Q: What does r²SCAN give for CuB2O4 in Pccn?
A: The magnetic moment is 0.00 μB per atom.

Q: What does HSEsol give for AlInCs₂F₆ in #225?
A: The magnetic moment is 0.00 μB per atom.

Task: estimate the r²SCAN result for VTi₂Si₂ in #127 (remark: the magnetic order is undecided).
Answer: magnetic moment 0.00 μB per atom

Q: What does optB86b-vdW give for Nb₅BiNa₆F₃₆ in #1?
A: The magnetic moment is 0.00 μB per atom.

Task: estimate the r²SCAN result for Hf₃Mg₂O₈ in #212.
Answer: magnetic moment 0.00 μB per atom

Q: What does r2SCAN+rVV10 give for Sc₁₀CsTe₁₂ in #10?
A: The magnetic moment is 0.00 μB per atom.

Q: What does r²SCAN give for Zr₁₆CsSe₁₈ in #25?
A: The magnetic moment is 0.00 μB per atom.

Experiment gives CuNi0.5Mn1.5O4 (alloy, spinel) a saturation moment per atom of 0.45 μB (4.2 K).
Task: estimate the r2SCAN+U result for Mn₃NiCu₂O₈ in #8 (remark: the magnetic order is undecided).
Answer: magnetic moment 0.64 μB per atom

Task: estimate the r2SCAN+rVV10 result for Ir₂Mg₃Ac₄ in #10.
Answer: magnetic moment 0.00 μB per atom

Task: estimate the r²SCAN result for Be₂Li₆O₅ in #2.
Answer: magnetic moment 0.00 μB per atom

Task: estimate the r2SCAN+rVV10 result for germanium in #178.
Answer: magnetic moment 0.00 μB per atom

Task: estimate the r2SCAN+U result for CuW2O6 in Immm.
Answer: magnetic moment 0.11 μB per atom

Task: estimate the r²SCAN result for Al₃Ge₂ in #213.
Answer: magnetic moment 0.00 μB per atom

Task: estimate the r²SCAN result for Nb₄SrNa₃O₁₂ in #105.
Answer: magnetic moment 0.00 μB per atom

Q: What does r²SCAN give for Sr₃BaTe₂Se₂ in #166?
A: The magnetic moment is 0.00 μB per atom.

Q: What does r²SCAN give for Pt₂B in #194?
A: The magnetic moment is 0.00 μB per atom.

Task: estimate the HSE result for CaHfN2 in R-3m.
Answer: magnetic moment 0.00 μB per atom

Q: What does r2SCAN0 give for Al₂Si₂O₇ in #14?
A: The magnetic moment is 0.00 μB per atom.

Q: What does r²SCAN give for orthorhombic dimanganese boride in #70?
A: The magnetic moment is 0.00 μB per atom.

Q: What does r2SCAN+rVV10 give for LiGe₃P₃ in #87?
A: The magnetic moment is 0.00 μB per atom.

Task: estimate the HSE result for NiMgO₂ in #141.
Answer: magnetic moment 0.00 μB per atom

Task: estimate the r²SCAN result for Sn₃La₅C in #193.
Answer: magnetic moment 0.10 μB per atom

Task: estimate the r²SCAN result for PbV2O6 in C2/c.
Answer: magnetic moment 0.00 μB per atom

Task: estimate the r²SCAN result for G-phase Ni₁₆Zr₆Ge₇.
Answer: magnetic moment 0.00 μB per atom